Relaxed structures from a DFT study of Ni(CH2CHCH2)Cp adsorbed on Si-terminated NiSi2(111) precovered with 5.2 CH2CHCH2 per nm²

They can include metastable forms and reference structures, such as a clean host or a free molecule. Learned potentials proposed many of the starting structures, and made any amorphous part.

A slab (C18H30Ni36Si72), relaxed in rev-vdW-DF2 with the first 54 atoms held:
156
Lattice="11.5344 0 0 -5.7672 9.9891 0 0 0 35" pbc="T T F"
Si 0 2.22 6
Si 3.845 2.22 6
Si 7.69 2.22 6
Si -1.922 5.55 6
Si 1.922 5.55 6
Si 5.767 5.55 6
Si -3.845 8.879 6
Si 0 8.879 6
Si 3.845 8.879 6
Ni 1.922 1.11 6.785
Ni 5.767 1.11 6.785
Ni 9.612 1.11 6.785
Ni 0 4.44 6.785
Ni 3.845 4.44 6.785
Ni 7.69 4.44 6.785
Ni -1.922 7.769 6.785
Ni 1.922 7.769 6.785
Ni 5.767 7.769 6.785
Si 0 0 7.57
Si 3.845 0 7.57
Si 7.69 0 7.57
Si -1.922 3.33 7.57
Si 1.922 3.33 7.57
Si 5.767 3.33 7.57
Si -3.845 6.659 7.57
Si 0 6.659 7.57
Si 3.845 6.659 7.57
Si 1.922 1.11 9.139
Si 5.767 1.11 9.139
Si 9.612 1.11 9.139
Si 0 4.44 9.139
Si 3.845 4.44 9.139
Si 7.69 4.44 9.139
Si -1.922 7.769 9.139
Si 1.922 7.769 9.139
Si 5.767 7.769 9.139
Ni 0 0 9.924
Ni 3.845 0 9.924
Ni 7.69 0 9.924
Ni -1.922 3.33 9.924
Ni 1.922 3.33 9.924
Ni 5.767 3.33 9.924
Ni -3.845 6.659 9.924
Ni 0 6.659 9.924
Ni 3.845 6.659 9.924
Si 0 2.22 10.709
Si 3.845 2.22 10.709
Si 7.69 2.22 10.709
Si -1.922 5.55 10.709
Si 1.922 5.55 10.709
Si 5.767 5.55 10.709
Si -3.845 8.879 10.709
Si 0 8.879 10.709
Si 3.845 8.879 10.709
Si -1.903 3.308 12.287
Si 1.96 3.309 12.284
Si 5.803 3.327 12.301
Si -3.826 6.66 12.291
Si 0.018 6.657 12.287
Si 3.868 6.661 12.287
Si -5.732 9.96 12.279
Si -1.882 9.978 12.296
Si 1.958 9.98 12.299
Ni 0.032 2.183 13.016
Ni 3.881 2.209 13.049
Ni -1.911 5.534 13.03
Ni 1.938 5.539 13.01
Ni 5.788 5.568 13.031
Ni 0.042 8.862 13.046
Ni 3.887 8.869 13.04
Ni 7.729 2.21 13.066
Ni -3.804 8.873 13.054
Si 0.017 4.411 13.728
Si 1.962 1.103 13.844
Si 5.803 1.089 13.81
Si 3.875 4.443 13.797
Si 7.682 4.442 13.814
Si -1.884 7.754 13.813
Si 1.974 7.761 13.844
Si 9.643 1.076 13.85
Si 5.799 7.773 13.887
Si 0.061 2.195 15.412
Si 1.924 5.512 15.392
Si 3.926 2.224 15.513
Si 7.733 2.199 15.538
Si -1.9 5.49 15.465
Si 5.752 5.604 15.506
Si 0.088 8.836 15.521
Si 3.919 8.813 15.512
Si -3.725 8.872 15.478
Ni 0.012 4.388 15.96
Ni 3.84 4.458 16.045
Ni 2.003 1.114 16.125
Ni 5.828 1.062 16.052
Ni 9.668 1.088 16.112
Ni 7.669 4.432 16.056
Ni -1.828 7.704 16.064
Ni 2.008 7.707 16.109
Ni 5.909 7.828 16.186
Si 0.052 0.084 16.846
Si -1.894 3.33 16.903
Si 5.752 3.344 16.949
Si 1.936 3.364 16.899
Si -3.744 6.603 16.892
Si 0.069 6.572 16.901
Si 1.999 9.919 16.949
Si -1.849 9.952 16.952
Si 3.164 6.261 17.546
C 5.851 7.505 18.261
H 5.177 5.527 18.593
C 4.744 6.538 18.594
H 4.486 2.354 18.731
C 1.828 3.951 18.721
C 0.504 6.193 18.732
C 7.237 6.991 18.67
H 5.66 8.483 18.73
C 5.478 2.83 18.826
H 8.247 3.196 18.846
C 9.315 3.481 18.802
C 1.878 5.491 18.822
C 7.732 0.049 18.88
C -1.856 9.73 18.894
H 6.203 2.02 18.97
H -1.805 8.633 19.015
H 7.902 1.122 19.073
H -2.195 4.549 19.081
H -3.669 7.777 19.106
H 0.929 3.532 19.199
H 2.691 3.507 19.243
H -0.292 5.598 19.21
H 0.944 9.797 19.215
H 1.753 0.038 19.275
H 4.85 0.153 19.291
H 0.55 7.166 19.252
H 10.297 1.611 19.44
H 7.208 6.131 19.356
H 3.999 9.349 19.357
C 2.752 0.315 19.633
H 4.392 6.714 19.629
C -1.43 2.645 19.75
C 2.951 9.251 19.663
H 2.303 5.745 19.813
C 5.477 3.712 20.024
H 4.593 4.339 20.169
C 2.848 1.15 20.674
C 2.65 8.495 20.725
C -0.97 3.061 20.935
H 7.325 3.117 20.916
C 6.426 3.737 20.971
H 3.816 1.474 21.067
H 1.621 8.391 21.08
H 1.957 1.542 21.168
H -1.127 4.085 21.285
H 3.422 7.971 21.291
H -0.419 2.39 21.596
H 6.33 4.383 21.846
